First-principles data

At the r2SCAN on r2SCAN+rVV10 geometries level, an S atom (in CH3O3S; bonded to 3 O and C) of reacted MeSO3H (split into CH3O3S (on Mo) and H (on O)) on O(2×1)/Mo(110) with threefold-hollow adsorption at θ_O = 0.5 (0.89 nm⁻² coverage) (remark: other products may be lower) shows a Bader charge on S in the ground state of 3.14 e, an atoms-in-molecules (AIM) charge on S with the core vacancy present and its charge counted of 2.23 e and an adsorbate Bader electron gain in the core-hole state (overstates charge transfer) of 0.46.
At the r2SCAN level, O_{S}–O_{S} in 2H-molybdenum disulfide (2H polytype, at the measured lattice, charge 0, atom: S with 3 Mo at 2.39 to 2.41 Å, 5.5 Å from the defect) shows a ground-state Bader charge of S of -0.63 e and a S Bader charge variation ΔQ with respect to the perfect lattice of 0.00 e.
At the r2SCAN on r2SCAN+rVV10 geometries level, an S atom (in C4H4S; bonded to C, and to 2 Ru of the surface) of reacted thiophene (rearranged) on bare Ru(0001) slab (0.99 nm⁻² coverage) (remark: other products may be lower) shows a Bader charge on S in the ground state of -0.14 e, an atoms-in-molecules (AIM) charge on S with the core vacancy present and its charge counted of -0.23 e and an adsorbate Bader electron gain in the core-hole state (overstates charge transfer) of 0.91.
At the r2SCAN on r2SCAN+rVV10 geometries level, an S atom (in O2S; bonded to 2 O, and to Si of the surface) of reacted SO2 (inserted into a surface Si-Si bond) on Si(100)-(2×1) with two H atoms per dimer, one at each end (0.85 nm⁻² coverage) (remark: other products may be lower; less sure, as electrons probably drifted into a level that the hole pulls down) shows an atoms-in-molecules (AIM) charge on S with the core vacancy present and its charge counted of 1.04 e and an adsorbate Bader electron gain in the core-hole state (overstates charge transfer) of 0.49.